{"formula": "complex of one nitrogen vacancy and 2 hydrogen atoms near the interface of Si3N4 on Si(001)", "case": "depth in a-Si3N4 = 0.3 Å, relative to interface 1", "xc": "HSE06", "remark": "one site in one model; the defect moves or rebonds away from this site; not checked against measurements", "binding energy (positive if bound) relative to 2 free H atoms (charge -1 before and after) [eV]": 6.72, "binding energy (positive if bound) relative to 2 free H atoms (Fermi level at mid-gap of Si) [eV]": 7.67, "binding energy (positive if bound) relative to 2 free H atoms (Fermi level at the CBM of Si) [eV]": 6.72}
{"formula": "gaseous GaMe(NEt2)", "case": "name: (diethylamido)(methyl)gallium", "xc": "CCSD(T)//ωB97X-D3(BJ)", "remark": "not checked against measurements", "vertical ionization energy [eV]": 7.05, "adiabatic ionization energy [eV]": 5.70, "vertical electron affinity [eV]": 0.78, "adiabatic electron affinity [eV]": 1.34, "anion vertical detachment energy [eV]": 1.67}